Calculated properties

We ran LAK on r2SCAN geometries on an O atom (bonded to 3 In and 1 Ga; 2.35 Å from the defect) at an O vacancy (charge +2; the missing O was bonded to 1 In and 2 Ga; nearest metals Ga at 1.9 Å, Ga at 2.2 Å, In at 2.7 Å, Ga at 3.2 Å and Zn at 3.5 Å) in InGaZnO$_{4}$ in a low-density amorphous state at 5.24 g/cm³ (remark: such values missed their lab check; a learned potential made the glass) and found that its NQCC C_Q for ¹⁷O is 3.15 MHz.

When an O atom (bonded to 2 In and 2 Zn; 3.79 Å from the defect) at interstitial H (charge +1; as a hydroxyl; nearest metals Ga at 2.3 Å, Zn at 2.4 Å, Ga at 2.5 Å, Ga at 2.9 Å and In at 3.3 Å) in amorphous In-Ga-Zn oxide (In:Ga:Zn = 2:1:2) is calculated with HSE06 on r2SCAN geometries (remark: such values missed their lab check; a learned potential made the glass; includes a lasting rearrangement of the glass), the NQCC C_Q for ¹⁷O is -2.56 MHz.

We ran LAK on r2SCAN geometries on an O atom (bonded to 3 In and 1 Ga; 2.38 Å from the defect) at interstitial H (charge -1; as H on metal; nearest metals In at 1.7 Å, In at 2.4 Å, In at 3.1 Å, Zn at 3.3 Å and Zn at 3.6 Å) in amorphous In-Ga-Zn oxide (In:Ga:Zn = 4:2:3) (remark: such values missed their lab check; a learned potential made the glass; usually not the lowest form at this charge) and found that its NQCC C_Q for ¹⁷O is -3.00 MHz.

When an O atom (bonded to 1 In and 2 Ga; 2.93 Å from the defect) at interstitial H (charge -1; as a hydroxyl; nearest metals Ga at 2.6 Å, In at 2.6 Å, In at 2.6 Å, In at 2.7 Å and In at 3.2 Å) in amorphous In-Ga oxide (In:Ga = 1:1) is calculated with DFT-r2SCAN (remark: such values missed their lab check; a learned potential made the glass; it may ionize in a larger cell; metals trap two of the electrons, and in HSE06 such forms are almost never as stable as charge +1), the NQCC C_Q for ¹⁷O is 5.89 MHz and the EFG asymmetry parameter η is 0.60.

When an O atom (bonded to 2 In and 1 Zn; to 3 In and 1 Ga without the defect; 1.69 Å from the defect) at an O vacancy holding two H (charge +2; as one H on metal and a hydroxyl; the missing O was bonded to 1 In, 1 Ga and 1 Zn; nearest metals Ga at 1.8 Å, Zn at 2.1 Å, In at 2.1 Å, Ga at 3.0 Å and Zn at 3.6 Å) in amorphous InGaZnO_x (In/Ga/Zn molar ratio 2/1/1) is calculated with LAK on r2SCAN geometries (remark: such values missed their lab check; a learned potential made the glass; includes a lasting rearrangement of the glass), the NQCC C_Q for ¹⁷O is 1.80 MHz.

When an O atom (bonded to 3 In and 1 Zn at 1.99 to 2.20 Å) in amorphous InGaZnO_x (In/Ga/Zn molar ratio 3/1/2) (defect-free, quenched sample 1) is calculated with HSE06 on r2SCAN geometries (remark: such values missed their lab check; a learned potential made the glass), the NQCC C_Q for ¹⁷O is -1.97 MHz.